Simulation summary

[r2SCAN] Gd2Nb3Ge4 (Pnma): DOS at EF = 0.34 per eV per atom
[r2SCAN] CaIrCuGe2 (I-4m2): DOS at EF = 0.41 per eV per atom
[r2SCAN] Fe2Ni9Ga (P4/mmm): DOS at EF = 0.49 per eV per atom
[r2SCAN] HfMn6Si6 (P6/mmm): DOS at EF = 0.21 per eV per atom
[r2SCAN] YTaFe2 (P4/mmm): DOS at EF = 0.88 per eV per atom
[r2SCAN] MgPdZn2 (Pmmn): DOS at EF = 0.29 per eV per atom
[r2SCAN+rVV10] MnVTe3 (P21/m): DOS at EF = 0.37 per eV per atom
[r2SCAN] B19′ ZrCu martensite: DOS at EF = 0.84 per eV per atom
[r2SCAN] YMg3Ni (P21/m): DOS at EF = 0.42 per eV per atom
[r2SCAN] Sc4AlSnN (Cmcm): DOS at EF = 0.083 per eV per atom
[r2SCAN] La2Cu3Ga5 (P-4m2): DOS at EF = 0.39 per eV per atom
[r2SCAN] TiRhPdSn (I-4m2): DOS at EF = 0.28 per eV per atom
[r2SCAN] Mg4InGa15 (P4/mmm): DOS at EF = 0.32 per eV per atom
[r2SCAN] Zr3PdPt2In2Al (Amm2): DOS at EF = 0.26 per eV per atom
[r2SCAN] Mg3Pd4Ga2 (P-3m1): DOS at EF = 0.36 per eV per atom
[r2SCAN] BaIn2Sn8 (C2/m): DOS at EF = 0.41 per eV per atom
[r2SCAN] Sr2Ni4Sb3As (P-4m2): DOS at EF = 0.58 per eV per atom
[r2SCAN+rVV10] CoRuSe2 (P-4m2): DOS at EF = 0.36 per eV per atom
[r2SCAN] SrPdTl2 (Cmcm): DOS at EF = 0.53 per eV per atom
[r2SCAN] V4MoSb4 (I4/m): DOS at EF = 0.87 per eV per atom
[r2SCAN] Mg7Ni2In2 (Immm): DOS at EF = 0.31 per eV per atom
[r2SCAN] Pd8AgGa2 (C2/m): DOS at EF = 0.47 per eV per atom
[r2SCAN] La2MgInN (P4/mmm): DOS at EF = 0.25 per eV per atom
[r2SCAN] V3Ni2Ir3 (Immm): DOS at EF = 0.85 per eV per atom